Computed values

ordered Sc₀.₆Al₀.₂In₀.₂N (P2/m) / PBE (remark: doubtful) / electron effective mass 0.49 electron masses
ordered In₀.₂₅Ga₀.₇₅P₀.₇₅Sb₀.₁₂₅As₀.₁₂₅ (P1) / LDA / electron effective mass 0.06 electron masses
ScInN2 (P3m1) / r2SCAN / electron effective mass 0.22 electron masses
InGa2P2As (Cm) / r2SCAN / electron effective mass 0.08 electron masses
ordered PbHf₀.₂₅Zr₀.₂₅Ti₀.₅O₃ (Imm2) / revPBE (remark: doubtful) / electron effective mass 1.13 electron masses
ordered SrTi₀.₅Zr₀.₅O₃ (P4/mcc) / PBEsol+U / electron effective mass 0.77 electron masses
ordered Ti₀.₅Zr₀.₅O₂ (P2₁/c) / LDA / electron effective mass 0.85 electron masses
GaAlBiYO₆ (R3) / SCAN / electron effective mass 0.47 electron masses
Ga₉In₂AlSe₃S₉ (P31m) / LDA / electron effective mass 0.15 electron masses
SnRbCsBrCl₅ (Imm2) / PBE / electron effective mass 0.58 electron masses
WMoTe4 (Cm) / PBE+D3(BJ) (remark: doubtful) / electron effective mass 0.46 electron masses
Hf₂SrPbO₆ (P4/mmm) / r2SCAN (remark: doubtful) / electron effective mass 0.81 electron masses
ordered Hf₀.₅Zr₀.₅STe₀.₂₅Se₀.₇₅ (P1) / rSCAN / electron effective mass 1.11 electron masses
fluorite CdF₂ / PBEsol / electron effective mass 0.37 electron masses; vs observed: electron mass 0.4 m_e
Ge₂CO₂ (I4̄m2) / PBE+D3(BJ) (remark: doubtful: differences from other cells or methods may come from unequal k-meshes, smearings or other settings) / electron effective mass 0.27 electron masses
LaSi₂NbO₈ (I4̄m2) / PBE (remark: doubtful) / electron effective mass 5.14 electron masses
Ga₄In₂P₃As₃ (P1) / PBE / electron effective mass 0.05 electron masses
BiSb₃S₂Te₄, 2D sheet / PBE / electron effective mass 0.10 electron masses
LiAgMgC2O6 (P1) / PBEsol / electron effective mass 0.87 electron masses
Pt2SeSTe2, sheet / GLLB-SC / electron effective mass 1.41 electron masses
Zr3TiPd4Sn4 (P-43m) / PBEsol / electron effective mass 0.59 electron masses
B4P2AsSb (Pmm2) / PBEsol / electron effective mass 0.30 electron masses
LaYAg2W4O16 (C2) / vdW-DF-cx / electron effective mass 1.23 electron masses
LiZnPTe3Se (P1) / r2SCAN (remark: doubtful: the cells may differ in a second way, such as a distortion that only some of them made, so their differences needn't come from the stated change) / electron effective mass 0.81 electron masses
SnTiHf₂S₈ (Cm) / PBE+D3(BJ) / electron effective mass 0.52 electron masses
WSSe (R3m), 2D sheet, 2-layer / RPBE (remark: doubtful) / electron effective mass 0.66 electron masses
MgSnO₂ (Aem2), 2D sheet, 1 monolayer / GLLB-SC / electron effective mass 0.69 electron masses
chalcopyrite MgGeP₂ / vdW-DF-cx (remark: doubtful) / electron effective mass 0.42 electron masses
ZrCl₄ (P2/c) / r²SCAN+D3(BJ) (remark: doubtful) / electron effective mass 3.14 electron masses
ordered AlAs₀.₇₅P₀.₂₅ (P4̄3m) / AM05 / electron effective mass 0.30 electron masses
InGa2Al2As5 (R3m) / PBE (remark: doubtful: the gap is so narrow that the bands may be inverted) / electron effective mass 0.03 electron masses
Bi2Te2S (R-3m), sheet, 3 layers / PBE+D3(BJ) / electron effective mass 0.08 electron masses